compound, space group, observed, functional, result
Y16ZnSi11, "P-4, no. 81", -, r2SCAN meta-GGA, D_calc 4.37 g/cm3; decomposition energy (negative if stable) 34 meV/atom; cohesive energy per atom 5.01 eV atom⁻¹; DOS at the Fermi level 0.17 per eV per atom
Ag8Cu8Al15ReS32, "P-4, no. 81", -, r²SCANh, D_calc 3.93 g/cm3
Sc2Se3, "Fddd, no. 70", "density 4.55 g/cm³ (Sc2S3 type, orthorhombic, 298 K), cohesive energy 4.91 eV per atom (heats of formation)", r²SCAN+rVV10, D_calc 4.55 g/cm3; decomposition energy (negative if stable) -99 meV/atom; cohesive energy per atom 5.27 eV atom⁻¹
MgAl2Se4, "Pc, no. 7", -, r²SCAN+rVV10, D_calc 3.72 g/cm3; decomposition energy (negative if stable) -16 meV/atom; cohesive energy per atom 4.02 eV atom⁻¹
TaAsO5, "C2, no. 5", -, r2SCAN meta-GGA, D_calc 5.28 g/cm3; decomposition energy (negative if stable) 22 meV/atom; cohesive energy per atom 5.78 eV atom⁻¹
CsAlI4, Pnma, -, r²SCAN+rVV10, D_calc 3.99 g/cm3; decomposition energy (negative if stable) 22 meV/atom; cohesive energy per atom 2.88 eV atom⁻¹
Rb2CdO2, "C2/c, no. 15", -, r2SCAN meta-GGA, D_calc 4.88 g/cm3; decomposition energy (negative if stable) 9 meV/atom; cohesive energy per atom 2.89 eV atom⁻¹
Sc6In2N5, "P63/mmc, no. 194", -, r2SCAN meta-GGA, D_calc 5.13 g/cm3; decomposition energy (negative if stable) 33 meV/atom; cohesive energy per atom 5.82 eV atom⁻¹; DOS at the Fermi level 0.23 per eV per atom
Fe6SnSb, P-6m2, -, r2SCAN meta-GGA, D_calc 8.40 g/cm3; cohesive energy per atom 4.15 eV atom⁻¹; DOS at the Fermi level 0.595 per eV per atom
BiScTe3, R3m, -, r²SCAN+rVV10, D_calc 6.53 g/cm3; decomposition energy (negative if stable) 24 meV/atom; cohesive energy per atom 3.66 eV atom⁻¹
Mg2PdTe2, "I-42d, no. 122", -, r²SCAN+rVV10, D_calc 5.83 g/cm3; decomposition energy (negative if stable) 42 meV/atom; cohesive energy per atom 3.43 eV atom⁻¹
Li4BiNb3O12, R3, -, r2SCAN meta-GGA, D_calc 5.45 g/cm3; decomposition energy (negative if stable) 27 meV/atom; cohesive energy per atom 5.52 eV atom⁻¹
BaPd7ClF15, "R3, no. 146", -, r²SCAN0, D_calc 5.99 g/cm3; decomposition energy (negative if stable) 54 meV/atom
Ca2MgPd2, Immm, -, r2SCAN meta-GGA, D_calc 4.65 g/cm3; decomposition energy (negative if stable) -13 meV/atom; cohesive energy per atom 3.47 eV atom⁻¹; DOS at the Fermi level 0.41 per eV per atom
Sr2PtO3, "Imm2, no. 44", -, r²SCAN+rVV10, D_calc 7.68 g/cm3; decomposition energy (negative if stable) 23 meV/atom; cohesive energy per atom 5.41 eV atom⁻¹
Mo2Co2BeSi, "Cmcm, no. 63", -, r2SCAN meta-GGA, D_calc 8.27 g/cm3; decomposition energy (negative if stable) 13 meV/atom; cohesive energy per atom 5.18 eV atom⁻¹; DOS at the Fermi level 0.58 per eV per atom
t-LaVO4, -, -, r2SCAN meta-GGA, D_calc 4.62 g/cm3; decomposition energy (negative if stable) -172 meV/atom; cohesive energy per atom 6.61 eV atom⁻¹
Cu2CdSnTe3Se, "Cm, no. 8", -, r²SCAN+rVV10, D_calc 6.02 g/cm3; decomposition energy (negative if stable) 25 meV/atom; cohesive energy per atom 3.19 eV atom⁻¹
EuBO3, P21/m, -, r2SCAN meta-GGA, D_calc 5.96 g/cm3; decomposition energy (negative if stable) 51 meV/atom; cohesive energy per atom 6.35 eV atom⁻¹
Ta3Al, "Pm-3n, no. 223", -, DFT (PBEsol), D_calc 13.85 g/cm3; decomposition energy (negative if stable) 71 meV/atom; DOS at the Fermi level 1.49 per eV per atom
Ta2C, Pbcn, Ta2C (Mo2C type): density 15.04 g/cm³; Ta2C (hexagonal): cohesive energy 8.58 eV per atom (atomization energy from thermochemical data at 298 K), r2SCAN meta-GGA, D_calc 15.02 g/cm3; decomposition energy (negative if stable) 51 meV/atom; cohesive energy per atom 8.49 eV atom⁻¹; DOS at the Fermi level 0.28 per eV per atom
Al24Ge5TcO48, "P2/m, no. 10", -, PBE0, D_calc 4.02 g/cm3; decomposition energy (negative if stable) 17 meV/atom
Hf(CN2)Cl2, "Cmmm, no. 65", -, r2SCAN meta-GGA, D_calc 3.48 g/cm3; cohesive energy per atom 5.50 eV atom⁻¹
Tl7Pb15Bi5O, R3m, -, r²SCAN+rVV10, D_calc 11.14 g/cm3; decomposition energy (negative if stable) 78 meV/atom; cohesive energy per atom 2.85 eV atom⁻¹; DOS at the Fermi level 0.43 per eV per atom